| Compound | Method | Remark | Result |
|---|---|---|---|
| P4<sub>1</sub>2<sub>1</sub>2 Ti<sub>5</sub>Si<sub>4</sub> (001) grown on Fm-3m KH (110) | r2SCAN+rVV10 | this method failed a lab check: work of separation | work of separation 1.16 J/m² |
| Fm-3m MgSe (100) grown on F-43m ScPtSb (100) | r2SCAN+rVV10 | - | work of separation 1.02 J/m²; shortest distance across 2.68 Å; interface dipole -0.865 eV |
| P63/mmc MoS2(0001) on R-3m GeSb2Te4(0001) | r2SCAN+rVV10 | - | work of separation 0.277 J/m²; shortest distance across 3.53 Å; interface dipole 0.148 eV |
| Fm-3m Co<sub>2</sub>FeGa (111) grown on P6<sub>3</sub>/mmc BN (0001) | r2SCAN+rVV10 | this method failed a lab check: work of separation | work of separation 0.586 J/m² |
| P6/mmm ZrB<sub>2</sub> (0001) grown on P-3m1 SrZn<sub>2</sub>P<sub>2</sub> (0001) | r2SCAN+rVV10 | this method failed a lab check: work of separation | work of separation 2.62 J/m² |
| P6<sub>3</sub>/mmc MoTe<sub>2</sub> (0001) grown on P-3m1 La<sub>2</sub>O<sub>3</sub> (0001) | r2SCAN+rVV10 | - | work of separation 0.372 J/m²; shortest distance across 3.33 Å; interface dipole 0.0193 eV |
| Cmce KO (110) grown on Fd-3m C (100) | r2SCAN+rVV10 | - | work of separation 0.656 J/m²; shortest distance across 1.43 Å; interface dipole -3.45 eV |
| P-31m Ta<sub>2</sub>N (11-2-1) grown on Fm-3m Al (111) | r2SCAN+rVV10 | - | work of separation 3.15 J/m²; shortest distance across 2.66 Å; contact potential 0.212 eV |